Simulation summary

When BiTh3Se4Cl [Pm] is calculated with HSEsol, the volume is 25 Å³ per atom.
When Li5Pd6In5 [Pmmm] (non-spin-polarized) is calculated with r2SCAN+rVV10, the volume is 16 Å³ per atom.